When BiCuF8 (C2/m, monoclinic) is calculated with HSE06+D3, the formation energy is -1.54 eV atom⁻¹.
We ran r²SCAN on Ba9W7O27 (R-3m, rhombohedral) and found that its formation energy is -2.81 eV atom⁻¹.
When Cs6OTe (P21/m, monoclinic) is calculated with r²SCAN+rVV10, the formation energy is -0.92 eV atom⁻¹.
When LaNb3W3MoS14 (P-6, hexagonal) is calculated with r²SCAN+rVV10, the formation energy is -1.24 eV atom⁻¹.
When ordered SrSe0.75S0.25 (Pm-3m, cubic) is calculated with r²SCAN+rVV10, the formation energy is -2.40 eV atom⁻¹.
When ScCoRu (P4122, tetragonal) is calculated with r²SCAN, the formation energy is -0.36 eV atom⁻¹.
When Hf5Si4 (P41212, tetragonal) is calculated with r²SCAN, the formation energy is -0.84 eV atom⁻¹.
When RaMg2As2 (P-3m1, trigonal) is calculated with r²SCAN, the formation energy is -1.08 eV atom⁻¹.